Computed values

When a free-standing α-Ga₂O₃(112̄0) slab (corundum, R3̄c) with 6 cation layers (indexed on a 5.0 × 5.0 × 13.4 Å cell, bare) is calculated with r²SCAN+rVV10 (remark: not checked against measurements), the cation-plane spacing d(1–2), numbered from the outermost plane, mean of top and bottom is 2.580 Å, the cation-plane spacing d(2–3), numbered from the outermost plane, mean of top and bottom is 2.499 Å and the cation-plane spacing d(3–4), numbered from the outermost plane, mean of top and bottom is 2.499 Å.
When a free-standing (001) film of 6 cation layers cut from antipolar orthorhombic (Pbca) ZrO2 (indexed on a 10.1 × 5.3 × 5.1 Å cell, with 5 H2O taken up on each face per 53 Å² cell) is calculated with r²SCAN+rVV10 (remark: not checked against measurements; some molecules are loosely bound and turn easily; sensitive to the arrangement of H), the distance between cation planes 1 and 2, counting from the side with the higher vacuum potential is 2.558 Å, the distance between cation planes 2 and 3, counting from the side with the higher vacuum potential is 2.539 Å, the distance between cation planes 3 and 4, counting from the side with the higher vacuum potential is 2.542 Å, the distance between cation planes 4 and 5, counting from the side with the higher vacuum potential is 2.537 Å and the distance between cation planes 5 and 6, counting from the side with the higher vacuum potential is 2.539 Å.
We ran r²SCAN+rVV10 on an unsupported 6-cation-layer HfO₂ (001) slab cleaved from the monoclinic P21/c phase (with 1 × (3 O replaced by 2 N) on each face per 26 Å² cell) (remark: not checked against measurements) and found that its cation-plane spacing d(1–2), numbered from the outermost plane, mean of top and bottom is 2.406 Å, its cation-plane spacing d(2–3), numbered from the outermost plane, mean of top and bottom is 2.599 Å and its cation-plane spacing d(3–4), numbered from the outermost plane, mean of top and bottom is 2.619 Å.
When a Pca2_1 Hf₀.₅Zr₀.₅O₂ (100) slab in vacuum (8 cation layers) (polar axis c, Hf and Zr in alternate planes, with 2 × (O replaced by 2 F) on each face per 26 Å² cell) is calculated with r²SCAN+rVV10 (remark: not checked against measurements), the out-of-plane distance between metal-ion layers 1 and 2, numbered from the positively poled face is 2.647 Å, the out-of-plane distance between metal-ion layers 2 and 3, numbered from the positively poled face is 2.625 Å, the out-of-plane distance between metal-ion layers 3 and 4, numbered from the positively poled face is 2.625 Å, the out-of-plane distance between metal-ion layers 4 and 5, numbered from the positively poled face is 2.625 Å, the out-of-plane distance between metal-ion layers 5 and 6, numbered from the positively poled face is 2.625 Å and the out-of-plane distance between metal-ion layers 6 and 7, numbered from the positively poled face is 2.625 Å.
When a free-standing (110) film of 4 cation layers cut from rutile (P42/mnm) TiO2 (2×1 cell, with 4 HF taken up on each face per 38 Å² cell) is calculated with r²SCAN+rVV10 (remark: not checked against measurements), the cation-plane spacing d(1–2), numbered from the outermost plane, mean of top and bottom is 3.280 Å and the cation-plane spacing d(2–3), numbered from the outermost plane, mean of top and bottom is 3.231 Å.
When a free-standing wurtzite (P6_3mc) GaN(0001) slab with 2 cation layers (bare, faces named by its polarization as cut) is calculated with r²SCAN+rVV10 (remark: not checked against measurements; the film left that phase as it relaxed, and what it became depends on the search), the out-of-plane distance between metal-ion layers 1 and 2, numbered from the positively poled face is 2.382 Å.
When a free-standing (010) film of 7 cation layers cut from θ (C2/m) Al2O3 (indexed on a 11.8 × 2.9 × 5.6 Å cell, bare) is calculated with r²SCAN+rVV10 (remark: not checked against measurements; it may have no barrier to the lower form; only metastable), the cation-plane spacing d(1–2), numbered from the outermost plane, mean of top and bottom is 1.547 Å, the cation-plane spacing d(2–3), numbered from the outermost plane, mean of top and bottom is 1.437 Å and the cation-plane spacing d(3–4), numbered from the outermost plane, mean of top and bottom is 1.462 Å.
When a free-standing wurtzite (P6_3mc) AlN(101̄0) slab with 6 cation layers (2×1 cell, with 1 H2O taken up on each face per 31 Å² cell) is calculated with r²SCAN+rVV10 (remark: not checked against measurements), the cation-plane spacing d(1–2), numbered from the outermost plane, mean of top and bottom is 2.689 Å, the cation-plane spacing d(2–3), numbered from the outermost plane, mean of top and bottom is 2.684 Å and the cation-plane spacing d(3–4), numbered from the outermost plane, mean of top and bottom is 2.686 Å.